DFT results

When ZrYF6 (Fm-3m) is calculated with PET-OMAD-S (machine-learned potential), the volume is 19.4 Å³ per atom.
We ran PBEsol on TiWC (P-3m1) (same cell size and shape as WMoC) and found that its calculated band gap is 0.00 eV.
When RbCsH2Te2 (Pm) is calculated with EV93, the hole mass (harmonic mean over directions) is 0.949 m_e.
We ran evGW0@r2SCAN on Mg2AlNbO6 (Fm-3m) and found that its onset of strong absorption (10 per μm) is 4.891 eV, its reflectance at 589 nm is 12.22 %, its refractive index at 589 nm is 2.075, its extinction coefficient at 589 nm is 0.000, its refractive index at 193 nm is 1.722 and its extinction coefficient at 193 nm is 1.677.
We ran GFN1-xTB (tight binding) on AlGa4In2N7 (Imm2) (remark: without LO-TO splitting) and found that its highest zone-center phonon is 518 cm⁻¹.
When ordered Hf0.5Ti1.5Al (P-3m1) is calculated with HSE06, the calculated band gap is 0.00 eV.
When PdV2 (P4/nmm) is calculated with PBEsol, the bulk modulus is 201 GPa.
We ran MACE-MPA-0 (machine-learned potential) on Mo2Ti3 (R-3m) (+1% equibiaxial strain in (0001)) and found that its energy relative to the unstrained cell is 2.393 meV/atom and its mean in-plane stress, positive in tension is 2.405 GPa.
We ran AM05 on PtB2 (Pmmn) and found that its volume is 9.7 Å³ per atom.
We ran r2SCAN+D3(BJ) on GeSe2O8 (C2/m) and found that its highest zone-centre vibration of the computed cell is 1031 cm⁻¹.
When BaPb3O4 (I4mm) is calculated with MACE-MPA-0 (machine-learned potential) (remark: doubtful: the cell is unstable against strain in DFT), the bulk modulus is 29 GPa.
When In2YCsBr6 (R3) is calculated with WC, the elastic constant C13 is 9.65 GPa, the elastic constant C33 is 12.08 GPa, the elastic constant C44 is 4.19 GPa, the Poisson's ratio (Hill average) is 0.424, the longitudinal speed of sound in a polycrystal is 1.967 km/s and the transverse speed of sound in a polycrystal is 0.716 km/s.
We ran HSE12s on TiCu3 (Pm-3m) (remark: doubtful) and found that its volume is 14.0 Å³ per atom.
We ran PBEsol on Cu2AgMg (I4/mmm) and found that its formation energy is -0.04 eV per atom.
When Ti6Zr3CN2 (C2/m) (+2.4% biaxial strain parallel to (001), zero out-of-plane strain) is calculated with r²SCAN, the lowest optical phonon at the zone centre (negative if imaginary) is 113.7 cm⁻¹.
When Rh3RuSr8 (Pm-3m) is calculated with PBEsol, the formation energy is 0.10 eV per atom.